DFT results

Within G0W0 with spin-orbit coupling, BiScO3 (space group No. 15) is found to have a theoretical band gap of 3.96 eV.

Within r2SCAN, ordered Hf0.5Zr0.5O2 (space group No. 13) is found to have a theoretical band gap of 4.71 eV.